DFT results

At the HSE06 on r²SCAN geometries level, amorphous In-Ga-Zn oxide (In:Ga:Zn = 1:1:4) (defect-free) (remark: such values missed their lab check; a learned potential made the glass) shows a mean size of the quadrupole coupling C_Q of ¹⁷O (mean over 6 quenched samples) of 3.20 MHz, a mean size of the quadrupole coupling C_Q of ¹⁷O (lowest of 6 quenched samples) of 3.09 MHz, a mean size of the quadrupole coupling C_Q of ¹⁷O (highest of 6 quenched samples) of 3.32 MHz, a scatter (1σ) of the mean size of the quadrupole coupling C_Q of ¹⁷O (over 6 quenched samples) of 0.08 MHz, a mean size of the quadrupole coupling C_Q of ⁶⁷Zn (mean over 6 quenched samples) of 20.6 MHz and a mean size of the quadrupole coupling C_Q of ⁶⁷Zn (lowest of 6 quenched samples) of 18.8 MHz.